First-principles data

formula; space group; functional; remark; result
ZnCuGdP2; P3m1; r²SCAN; the magnetic order is undecided; "largest atomic moment 6.99 μB; magnetisation 0.91 T; size of the spin polarisation at Fermi level 100 %; lead of parallel spins over the best other order 0.0 meV per magnetic atom"
FeCaO2Br; P4mm; r2SCAN+rVV10; -; "largest atomic moment 3.60 μB; magnetisation 0.00 T; lead of parallel spins over the best other order -301 meV per magnetic atom"
Sr3BiMn3N3; Fmmm; r²SCAN; -; "largest atomic moment 3.36 μB; magnetisation 0.00 T"
NiMnSc; Imma; r²SCAN; -; "largest atomic moment 3.29 μB; magnetisation 0.78 T; size of the spin polarisation at Fermi level 38 %; lead of parallel spins over the best other order 37 meV per magnetic atom"